{"compound": "TiNiCu2Al8", "space_group": "P422, no. 89", "method": "PBEsol", "formation energy [eV per atom]": -0.2}
{"compound": "K2CdSe2O6", "space_group": "R-3m, no. 166", "method": "PBE", "formation energy [eV per atom]": -1.3}
{"compound": "Ga2NP", "space_group": "P3m1, no. 156", "method": "PBE", "formation energy [eV per atom]": -0.2}
{"compound": "In3PAs2", "space_group": "Imm2, no. 44", "method": "PBEsol", "remark": "doubtful: it includes the strain energy of another functional's geometry", "formation energy [eV per atom]": -0.2}
{"compound": "CoPtF4", "space_group": "Cmmm", "method": "PBE", "remark": "doubtful: the run may have ended in a false, metastable or unconverged electronic or spin state", "formation energy [eV per atom]": -1.1}
{"compound": "InGaSe2", "space_group": "P-6m2, no. 187", "method": "PBE+D3(BJ)", "formation energy [eV per atom]": -0.5}
{"compound": "Hf4TiC5", "space_group": "Immm", "method": "LAK", "remark": "doubtful: it includes the strain energy of another functional's geometry", "formation energy [eV per atom]": -1.0}
{"compound": "HgMnTe2", "space_group": "P-3m1, no. 164", "method": "PET-OMat-S (machine-learned potential)", "formation energy [eV per atom]": -0.2}
{"compound": "InCuO", "space_group": "P2/c", "method": "PBEsol", "formation energy [eV per atom]": -0.5}
{"compound": "PbAl4", "space_group": "R-3m, no. 166", "method": "PET-OMat-S (machine-learned potential)", "formation energy [eV per atom]": 0.2}
{"compound": "ZrSn3Se8", "space_group": "P-3m1", "method": "rev-vdW-DF2", "formation energy [eV per atom]": -0.6}
{"compound": "SnO2 (tin(IV) oxide)", "space_group": "Fd-3m, no. 227", "method": "PBEsol", "remark": "doubtful: it includes the strain energy of another functional's geometry", "formation energy [eV per atom]": -1.0, "expt.": "SnO2 (rutile, P42/mnm): formation enthalpy = -138.8 kcal/mol"}